First-principles data

formula; space group; case; theory; electronic density of states near the Fermi level (within about 0.2 eV) [states/eV per atom]
Hf1 S1 Te1; P63mc; keeping the MoSTe lattice; PBE+D3(BJ); 0.873